r2SCAN meta-GGA gives Hf1 Pt2 (space group I4/mmm) a formation energy per atom of -1.11 eV per atom.
r2SCAN+D3(BJ) gives CuRuBr6 (space group C2/m) a formation energy per atom of -0.57 eV per atom.
TPSS gives ordered MgHf0.5Ti0.5O3 (space group R3) (remark: doubtful: it includes the strain energy of another functional's geometry) a formation energy per atom of -3.12 eV per atom.
DFT (PBEsol) predicts that Sr4CrFeO6 (space group C2/m) (remark: not the ground state; doubtful: it includes the strain energy of another functional's geometry) has a formation energy per atom of -2.55 eV per atom.
HSE06 hybrid DFT gives La1 Pd1 Sb2 (space group P4/nmm) (remark: doubtful: it includes the strain energy of another functional's geometry) a formation energy per atom of -1.06 eV per atom.
MACE-MPA-0 (machine-learned potential) gives TaS5 (space group P21/m) (remark: doubtful: it includes the strain energy of another functional's geometry) a formation energy per atom of -0.47 eV per atom.
DFT (PBEsol) gives Cu4MnTe2Se2 (space group C2) a formation energy per atom of -0.12 eV per atom.
MACE-MPA-0 (machine-learned potential) predicts that Cu1 Mg2 Sc1 (space group P4mm) has a formation energy per atom of -0.12 eV per atom.
PET-MAD-S 1.6 (machine-learned potential) gives Ba1 Ca6 (space group R-3) a formation energy per atom of 0.02 eV per atom.
r2SCAN+rVV10 predicts that Cu1 Mg4 Rh3 (space group I4/mmm) (remark: doubtful: it includes the strain energy of another functional's geometry) has a formation energy per atom of -0.39 eV per atom.
SevenNet-0 (machine-learned potential) gives NaGaO2 (space group Pna21) a formation energy per atom of -1.90 eV per atom.
r2SCAN meta-GGA predicts that Bi1 In4 O8 Sb3 (space group R-3m) has a formation energy per atom of -1.33 eV per atom.